TiSiO4 (Cmmm) | SevenNet-l3i5 (machine-learned potential) | frequency of the lowest Γ-point optical mode (negative values denote imaginary frequencies): 143.0 cm^-1